lanthanum scandate [R3c] was studied in r2SCAN, where its static permittivity equals 52.8. As measured, LaScO3 (Pnma) has a static permittivity of 30 (298 K).